Q: What does Quantum ESPRESSO (PBE, equivalent core) give for the Si(NH)–O–Si dimer capped with H3CO on the left and H on the right (+1.5% strain)?
A: The O 1s XPS peak shift is 0.34 eV, the Si 2p chemical shift for the left atom is 1.86 eV and the Si 2p core-level shift of the right atom is 1.23 eV.

Q: What does Quantum ESPRESSO (PBE, equivalent core) give for the Si(NH)(O)–S–Si dimer capped with H3CO on the left and H on the right (+0.8% strain)?
A: The O 1s XPS peak shift is 0.76 eV and the Si 2p chemical shift for the left atom is 2.98 eV.

Q: What does r2SCAN ΔSCF with a full core hole give for the F–Si(μ-O)Si–Br surface dimer (strain ε = −1%)?
A: The O 1s XPS peak shift is -0.83 eV and the Si 2p chemical shift for the left atom is 1.65 eV.

Task: estimate the VASP (PBE, half hole) result for the H–Si(O)(O)–S–Si–OH dimer under +0.5% strain.
Answer: O 1s XPS peak shift 0.15 eV and Si 2p core-level shift of the right atom 1.46 eV

Q: What does VASP (PBE, half hole) give for the Si(O)–O–Si dimer capped with HO on the left and Br on the right (+0.5% strain)?
A: The O 1s XPS peak shift is -0.14 eV and the Si 2p core-level shift of the right atom is 1.60 eV.

Q: What does Quantum ESPRESSO (PBE, equivalent core) give for the H3C–Si(NH)–Si–OH surface dimer under +1.5% strain?
A: The O 1s XPS peak shift is -0.12 eV and the Si 2p chemical shift for the left atom is 0.40 eV.

Task: estimate the Quantum ESPRESSO (PBE, equivalent core) result for the HS-Si-O-Si(NH)-NH2 dimer structure.
Answer: O 1s XPS peak shift -0.43 eV and Si 2p chemical shift for the left atom 1.56 eV

Task: estimate the VASP (PBE, initial state) result for H3CO–Si(O)(O)–O–Si–SH dimers at +1% strain.
Answer: O 1s XPS peak shift -0.32 eV, Si 2p chemical shift for the left atom 1.66 eV and Si 2p core-level shift of the right atom 0.77 eV

Q: What does VASP (PBE, half hole) give for H3CO–Si–NH–Si–NH2 dimers at −1% strain?
A: The O 1s XPS peak shift is 0.45 eV and the Si 2p core-level shift of the right atom is 1.02 eV.

Q: What does VASP (PBE, half hole) give for H2N–Si–O–Si(NH)–H dimers?
A: The O 1s XPS peak shift is -0.79 eV and the Si 2p core-level shift of the right atom is 1.35 eV.

Q: What does VASP (PBE, half hole) give for H3CO–Si(O)–CH2–Si–H dimers at +1.5% strain?
A: The O 1s XPS peak shift is 0.12 eV and the Si 2p chemical shift for the left atom is 1.40 eV.

Q: What does Quantum ESPRESSO (PBE, equivalent core) give for the CH2-bridged dimer H3C–Si(NH)–CH2–Si–OCH3 subjected to +1.5% strain?
A: The O 1s XPS peak shift is 0.15 eV and the Si 2p chemical shift for the left atom is 0.71 eV.

Task: estimate the Quantum ESPRESSO (PBE, equivalent core) result for the H2N–Si–O–Si–SH surface dimer.
Answer: O 1s XPS peak shift -0.74 eV, N 1s XPS peak shift -0.21 eV and Si 2p chemical shift for the left atom 1.44 eV

Task: estimate the VASP (PBE, initial state) result for H3CO–Si–CH2–Si(O)–OH dimers.
Answer: O 1s XPS peak shift 0.25 eV, Si 2p chemical shift for the left atom 0.65 eV and Si 2p core-level shift of the right atom 0.37 eV

Task: estimate the VASP (PBE, half hole) result for the H3CO–Si(O)(O)–Si–NH2 surface dimer under +0.5% strain.
Answer: O 1s XPS peak shift 0.57 eV and Si 2p chemical shift for the left atom 2.72 eV

Q: What does VASP (PBE, half hole) give for a surface of HO–Si–Si(O)–NH2 dimers?
A: The O 1s XPS peak shift is -0.11 eV.

Q: What does VASP (PBE, initial state) give for the oxygen-bridged dimer H3CO–Si–O–Si(O)–Br at an applied strain of +1%?
A: The O 1s XPS peak shift is -0.44 eV, the Si 2p chemical shift for the left atom is 0.71 eV and the Si 2p core-level shift of the right atom is 1.16 eV.

Task: estimate the VASP (PBE, initial state) result for a surface with H-Si-S-Si-OH dimer units.
Answer: O 1s XPS peak shift -0.11 eV and Si 2p chemical shift for the left atom -0.03 eV